Q: What does r²SCAN+U give for Mn2FeSnO6 (P1)?
A: The elastic stiffness constant C44 is 75.6 GPa, the elastic stiffness constant C55 is 69.8 GPa, the elastic stiffness constant C66 is 75.2 GPa, the elastic stiffness constant C14 is -16.5 GPa, the elastic stiffness constant C15 is 0.5 GPa and the elastic stiffness constant C16 is -18.0 GPa.

Task: estimate the hybrid DFT (HSE06) result for PaSrCl6 (R-3).
Answer: calculated energy gap 3.38 eV